crystal & space group & case & theory & mean NN distance [Å] & film thickness (nucleus to nucleus) [Å] & shortest interatomic distance [Å] \\
\hline
(100) tetragonal LaCuAuGe$_2$ surface & I-4m2 & 10.7 Å film & r²SCAN & 2.645 & 9.238 & 2.475 \\
YbNiGa & Pnma & (001) surface, 11.0 Å film & r²SCAN & 2.554 & 9.908 & 2.362 \\